crystal, space group, case, theory, remark, result
quartz (SiO2), "P3221, no. 154", "interstitial Ag atom (Ag_i), charge 0, spin 1/2, about C2 symmetry, nucleus: O with 2 Si at 1.61 to 1.71 Å, 2.58 Å from the atom with the most spin, mean of 2 alike", PBEsol on HSE06 geometries, this charge is never the stable one, isotropic ¹⁷O hyperfine coupling a -98.6 MHz; axial ¹⁷O hyperfine coupling b (A∥ = a + 2b) -21.0 MHz; quadrupole coupling eQVzz/h of ¹⁷O -4.62 MHz; net spin on the atom (in its Voronoi cell) 0.141 electrons
CoCl2(10-14) slab, -, "reaction CoH* + Cl* → Co vacancy + CoHCl(g) at a top Co atom (originally bonded to 5 Cl), periodic surface cell, 1.49 nm² in area", rev-vdW-DF2//r2SCAN+rVV10, not checked against measurements; a structure isn't fully relaxed; another spin state is close in energy; its electronic state is in doubt, desorption energy of the etch product 2.21 eV
"HfO2, polar orthorhombic phase (Pca21)", -, "(111)-oriented film under +1% epitaxial (biaxial) strain, coherent polarization switching through the tetragonal phase", PBEsol, the same calculation in r2SCAN+rVV10 missed its lab check; real films switch at far lower fields, intrinsic coercive field from the path's steepest slope (forward) 17.6 MV/cm; intrinsic coercive field from the path's steepest slope (backward) 17.7 MV/cm
MoO(NH)* dissociation to Mo(NH)* and O* on the Mo/N termination of β-Mo2N(001), -, -, harmonic transition-state theory on rev-vdW-DF2, this method missed its lab check on barriers; the saddle has no imaginary mode on a rigid slab, log10 of the forward rate constant in s⁻¹ (200 °C) -9.2; log10 of the forward rate constant in s⁻¹ (300 °C) -5.3; log10 of the forward rate constant in s⁻¹ (400 °C) -2.6